Computed values

Compound, Symmetry, Case, Functional, Remark, Energy of substitution [eV]
In8P5Sb3, Pm, "As substituting for Sb (site 1 of 3), 1 in 6", r2SCAN+D3(BJ), -, -0.6
MgAg2SnSe4, I-4, "Hg substituting for Ag (site 2 of 2), 1 in 8", LDA, doubtful: it includes the strain energy of another functional's geometry, 0.3
Cd3Mg3S2Te4, "P1, triclinic", "P substituting for S (next to 2 Cd and 2 Mg), 1 in 6", MACE-MPA-0 (machine-learned potential), -, 1.5
Al5Co2, "P63/mmc, hexagonal", "Ni substituting for Co (6-fold site), 1 in 8", PET-OMat-S (machine-learned potential), -, -0.1
TaHf2TiSe8, "P2/m, monoclinic", "Cl substituting for Se (site 2 of 4), 1 in 16", HSE06+D3(BJ), doubtful: it includes the strain energy of another functional's geometry, -0.6
ordered Y2Si0.5Ge0.5Te, "P2/m, monoclinic", "Se substituting for Te (site 1 of 2), 1 in 8", LDA, doubtful: it includes the strain energy of another functional's geometry, -0.7
zinc orthovanadate (Zn3V2O8), "Cmce, orthorhombic", "Ge substituting for vanadium, 1 in 4", TM, doubtful: it includes the strain energy of another functional's geometry, 4.2
Al4PdSi, "R-3m, rhombohedral", "Ga substituting for Al (4-fold site), 1 in 16", r2SCAN, doubtful, 0.1
SrBeF4, P21/c, "Cu substituting for Be, 1 in 8", HSE06, -, 5.7
Cu3SbS4, Pmn21, "Ta substituting for Sb, 1 in 4", PBEsol, -, -2.3
Ag2Au5Mg, "C2/m, monoclinic", "Cd substituting for Mg, 1 in 4", vdW-DF, doubtful: it includes the strain energy of another functional's geometry, 1.2
ordered In0.2Ga0.8P0.4Sb0.6, "Cm, monoclinic", "Pb substituting for Ga (next to 1 P and 3 Sb), 1 in 12", LDA, doubtful: it includes the strain energy of another functional's geometry, 1.4
chalcopyrite-type zinc silicon phosphide, -, "Hg substituting for Zn, 1 in 10", LDA, doubtful: it includes the strain energy of another functional's geometry, 1.0
Hf2ZrS3Se3, R3, "Mo substituting for Zr, 1 in 4", MACE-MPA-0 (machine-learned potential), doubtful: it includes the strain energy of another functional's geometry, 3.1
In2S3, Pbam, "Se substituting for S (site 2 of 3), 1 in 24", MACE-MPA-0+D3(BJ) (machine-learned potential), -, 0.2
gurimite (barium orthovanadate), -, "Ir substituting for vanadium, 1 in 8", PBEsol, -, 8.6
Sn3Se4, -, "Bi substituting for Sn (site 1 of 2) in a sheet, 1 in 12", SCAN+rVV10, doubtful: it includes the strain energy of another functional's geometry, 0.2
Al4CuNiRu2, "Cm, monoclinic", "Pt substituting for Ni, 1 in 4", PET-OMat-S (machine-learned potential), -, -0.8
Sc3Te4, Pbam, "I substituting for Te (4-fold site), 1 in 16", PBEsol, -, 0.0
RhZrMg2, "F-43m, cubic", "Cd substituting for Mg (next to 4 Mg and 4 Zr), 1 in 16", optB88-vdW, doubtful: it includes the strain energy of another functional's geometry, -0.2
Bi2Si3O9, "P63/m, hexagonal", "W substituting for Si, 1 in 6", HSE06, -, 5.2
AgZn2GaSe4, Pm, "In substituting for Ga, 1 in 4", PBEsol, -, 0.1
GaRu4Ti5, "P4/mmm, tetragonal", "Sn substituting for Ga, 1 in 4", PET-MAD-S 1.6 (machine-learned potential), -, 1.1
CuY4SeS2, "P2/m, monoclinic", "Sc substituting for Y (next to 2 Cu, 3 S and 1 Se), 1 in 16", r2SCAN+SOC, doubtful: it includes the strain energy of another functional's geometry, 0.4
NiAs-type CuSn, -, "Pt substituting for Sn, 1 in 16", PET-OMat-S (machine-learned potential), -, 0.2
AgInTe2, I-42d, "Y substituting for Ag, 1 in 8", vdW-DF2, doubtful, -1.5
MoTaSSe3, "P3m1, trigonal", "As substituting for S (next to 3 Mo), 1 in 6", MS-PBEl, doubtful: it includes the strain energy of another functional's geometry, 1.6
ZnNiIrTa, "I-4m2, tetragonal", "Fe substituting for Ir, 1 in 8", MACE-MPA-0 (machine-learned potential), -, 1.2
Ba4As2ClI, P2/m, "S substituting for Cl, 1 in 4", r2SCAN+rVV10, -, 1.4
hexagonal close-packed ruthenium metal, -, "Ta on a lattice site, 1 in 36", PBEsol, -, -0.6
In2CuAu9, "P4/mmm, tetragonal", "Co substituting for Au (site 4 of 4), 1 in 18", MACE-MPA-0 (machine-learned potential), -, 0.8
Bi2S2Se, -, "I substituting for Se in a sheet, 1 in 7", r2SCAN+D4, -, 0.9